DFT results

At the r2SCAN meta-GGA level, an ordered alloy formed by replacing 1 out of every 2 Al atoms with Sc in AlN in P6_3mc, no. 186 (B4 (wurtzite) lattice, electrically neutral P3m1 cell of AlScN2, layered ordering with all-Sc (0001) planes, [-12-10] shear deformation on (10-10), all other stresses held at zero) shows an Al-N bond length (most elongated bond of this type) under a shear strain of 16.5% of 2.049 Å, an Al-N bond length (most elongated bond of this type) under a shear strain of 17.5% of 2.052 Å, an Al-N bond length (most elongated bond of this type) under a shear strain of 19.2% of 2.057 Å and an Al-N bond length (most elongated bond of this type) under a shear strain of 21% of 2.062 Å.